DFT results

Within DFT (PBEsol), the band of the symmetric Si-O stretch of OH bonded to Si (mixed with the Si-O stretch of OH bonded to Si; one mode per cell) on amorphous SiO2 with 4.1 OH per nm² (1.5 nm² cell) (remark: one small patch, and a learned potential made the glass) is found to have an average interatomic distance in the bonds that stretch of 1.633 angstrom.